ferroelectric Pca2_1 Hf0.5Zr0.5O2(001) film sandwiched between W(110) electrodes under short-circuit conditions, 8 cation planes thick, ordered alloy, bcc W strained to fit the film, abrupt single-domain model, polarization counted from cubic fluorite, with Nb in place of the metal of the electrode's first plane at its top interface, polarized toward the top interface by TASK on r²SCAN+rVV10 geometries (remark: not checked against measurements) => ΔΦ_B,n,top relative to the unmodified interface -0.95 eV
the reaction Ti(N(CH3)2)4(g) + 9/4 [AlH(CH3)2]2(g) → Al3Ti(s) + 3/2 Al(CH3)3(g) + 4 CH3NCH2(g) + 2 H2(g) + 9/2 CH4(g) by CCSD(T) with measured sublimation enthalpies and rev-vdW-DF2's formation energy of the solid => enthalpy change of the reaction at 298 K 3.15 eV